Computed values

| compound | space group | system | theory | remark | result |
|---|---|---|---|---|---|
| B20 CoSi | - | - | SCAN | - | cell volume per atom 10 Å³ per atom |
| VWO₄ | No. 119 | - | r²SCAN | - | electronic DOS in a window of about ±0.2 eV centered on the Fermi energy 0.351 states/eV per atom |
| SrLaZnSbO₆ | No. 216 | - | MACE-MPA-0+D3(BJ) (machine-learned potential) | - | lowest optical phonon frequency at Γ (imaginary shown as negative) -226.8 1/cm |
| Ti₃SeS₂ | No. 187 | -0.5% [0001] uniaxial strain | PBE | - | lattice parameter a 3.322 Å; cell length c 9.799 Å; ρ_calc 5.084 g/cm³; average nearest-neighbour interatomic distance 2.500 Å; minimum first-shell distance around S 2.481 Å; maximum first-shell bond length around sulfur 2.493 Å |
| SiGe7 | Pmm2 | -1% biaxial strain in the (100) plane | Tersoff (force field) | - | strain-induced change in total energy 2.589 meV/atom; average in-plane normal stress (+ tensile, − compressive) -1.892 GPa |
| γ-Ge₃N₄ | - | +3% [001] uniaxial strain | HSE06@PBE | - | computed direct gap E_g,dir 3.071 eV |
| K₃Mo₂Cl₉ | No. 194 | - | PBE | - | lattice parameter a 7.173 Å; cell length c 17.63 Å; ρ_calc 2.656 g/cm³; average nearest-neighbour interatomic distance 2.634 Å; minimum first-shell distance around K 3.326 Å; maximum first-shell bond length around potassium 4.059 Å |
| In₃NAs₂ | No. 71 | - | PBE | - | cell volume per atom 20 Å³ per atom |
| TiMoGeSi₃ | No. 5 | (001) plane strained biaxially by -2.25%, remaining dimensions unchanged | PBEsol | - | electronic DOS in a window of about ±0.2 eV centered on the Fermi energy 0.397 states/eV per atom; strain-induced change in total energy 18.26 meV/atom; average in-plane normal stress (+ tensile, − compressive) -9.782 GPa |
| ordered Cs₀.₂₅K₀.₇₅Cl | No. 221 | under biaxial strain of +0.8% in the (001) plane | PBE | without LO-TO splitting | highest-frequency Γ mode without LO–TO splitting 160 1/cm |
| NbSbBr | No. 156 | - | PBE+D3(BJ) | - | ρ_calc 7.071 g/cm³; average nearest-neighbour interatomic distance 2.742 Å; lattice parameter a 3.244 Å; cell length c 7.591 Å; mean bond length between the Sb site and its 3 nearest neighbours 2.966 Å |
| RuCoNi | No. 107 | - | PBE | - | cell volume per atom 12 Å³ per atom |
| ordered Ge₀.₅Si₀.₅C | No. 156 | under biaxial strain of +1% in the (0001) plane | GW (G0W0@PBEsol) | - | computed direct gap E_g,dir 3.941 eV |
| Pd4Se3S5 | R3 | +2% biaxial strain in the (10-10) plane | r²SCAN | - | cell volume per atom 19 Å³ per atom |
| AgCrHfS4 | P2/m | - | PET-OMat-S (machine-learned potential) | - | E_form -0.9 eV per atom |
| WCrN | No. 129 | - | PET-OMat-S (machine-learned potential) | - | E_form -0.2 eV per atom |
| SnSi₆C | No. 8 | - | PET-OMat-S (machine-learned potential) | - | lowest optical phonon frequency at Γ (imaginary shown as negative) 77.10 1/cm |
| Sr₂TiSnO₆ | No. 225 | (110) plane strained biaxially by +1%, remaining dimensions unchanged | PBE | - | strain-induced change in total energy 2.664 meV/atom; average in-plane normal stress (+ tensile, − compressive) 3.558 GPa |
| Cd4BeZnSe2Te4 | P3m1 | - | HSE06@PBE | - | computed energy gap 1.1 eV |
| antiperovskite Sc₃InN | - | under biaxial strain of -0.5% in the (001) plane | PBE | - | electronic DOS in a window of about ±0.2 eV centered on the Fermi energy 0.490 states/eV per atom; strain-induced change in total energy 0.673 meV/atom; average in-plane normal stress (+ tensile, − compressive) -1.214 GPa |
| TiTaN₂ | No. 164 | at 15 GPa | PBEsol | - | lattice parameter a 2.859 Å; cell length c 5.490 Å; ρ_calc 10.97 g/cm³; average nearest-neighbour interatomic distance 2.129 Å; mean bond length between the Ta site and its 6 nearest neighbours 2.183 Å |
| Gd2SeP | R-3m | - | r²SCAN | doubtful | electronic DOS in a window of about ±0.2 eV centered on the Fermi energy 0.356 states/eV per atom |
| Li₃Mg | No. 225 | - | PBE+D4 | - | electronic DOS in a window of about ±0.2 eV centered on the Fermi energy 0.507 states/eV per atom; mean Fermi speed 7.922 10⁵ m/s; arithmetic mean of the Voigt and Reuss shear moduli 7.70 GPa; Young's modulus (Voigt–Reuss–Hill average) 20.67 GPa; elastic stiffness coefficient c11 24.78 GPa; elastic stiffness coefficient c12 20.31 GPa |
| ZnReN₂ | No. 194 | - | r²SCAN | - | electronic DOS in a window of about ±0.2 eV centered on the Fermi energy 0.259 states/eV per atom |